Calculated properties

Task: estimate the BEEF-vdW on rescaled rev-vdW-DF2 geometries result for a single Ag-for-Ti substitution 1.3 Å deep in the Si-terminated C49-TiSi2(021) slab (axes a < c < b, Ag shifts off its nominal site) (remark: the same calculation in rev-vdW-DF2 missed its lab check on pure metals; the real surface would probably be partly covered by its own adatoms).
Answer: Ag-for-Ti substitution energy vs. solid silver and titanium 2.58 eV and segregation energy ΔE_seg referenced to a like site 4.5 Å beneath the surface (negative values favour this site) -1.80 eV

Task: estimate the r²SCAN on r²SCAN+rVV10 geometries result for reacted XeF2 (split into FXe (on O) and F (on Zn)) on wurtzite ZnO(10-10) face after fluorination to 11.9 F atoms per nm² (θ = 0.75 nm⁻²) (remark: the surface is metastable, as it has a lower form; other products may be lower).
Answer: adsorption-induced vacuum level shift ΔE_vac (relative to the surface without adsorbate) -0.03 eV

Task: estimate the r²SCAN+rVV10 result for Janus 2H MoSSe monolayer (no substrate) with substitutional Te_Se.
Answer: lowest-energy charge state for a mid-gap Fermi level 0.00 e

Task: estimate the HSE06 hybrid DFT result for molybdenum replacing aluminum in rhombohedral LaAlO3 (remark: less sure for a partly filled d or f shell; r2SCAN misplaces the host's 4f levels; the host's gap may be too narrow).
Answer: charge-state transition level (+3/+2) referenced to the VBM 2.02 eV, charge-state transition level (+3/+2) under the CBM 3.45 eV, charge-state transition level (+2/+1) referenced to the VBM 2.67 eV, charge-state transition level (+2/+1) under the CBM 2.81 eV, charge-state transition level (+1/0) referenced to the VBM 3.31 eV and charge-state transition level (+1/0) under the CBM 2.17 eV

Task: estimate the r²SCAN+rVV10 result for one adsorbed Sb atom on an Os(0001) substrate (remark: this method missed its lab check on barriers).
Answer: adatom migration barrier for hopping in the most favorable direction 0.232 eV

Q: What does binary-encounter-Bethe (BEB) theory on Hartree-Fock orbitals with an ωB97M-V threshold give for gaseous CH2FBr (name: bromofluoromethane) (remark: this method missed its lab check)?
A: The peak electron-impact total ionization cross section (TICS) is 7.08 Å².

Task: estimate the r²SCAN+rVV10 on rescaled rev-vdW-DF2 geometries result for subsurface H (interstitial) at stepped Mo(321) (H coverage of 1.8 atoms/nm², most favorable site 2.15 to 4.3 Å beneath the surface).
Answer: ΔE_abs for ½ H2(g) → H(abs) (exothermic negative) 0.51 eV

Q: What does RPBE//r²SCAN+rVV10 give for the etch step Cl2(g) → 2 Cl (together on the site's own Si), with the surface's Ge-Si (the named bond) and Si-Cl parted, and Ge-Cl formed (the first reaction of Cl2 near the Si-Ge back bond of (*Ge)(*Si)SiCl2; once the site has reacted with 1 Cl2) on Si0.5Ge0.5(100)(2×1) with one Cl per dimer atom (1.22 nm² slab cell) (remark: not checked against measurements; includes the strain of a crowded layer; one random arrangement of the alloy)?
A: The ΔE_ads before reaction (negative if bound) is 0.14 eV and the reaction energy from the separated reactants to the product is -0.64 eV.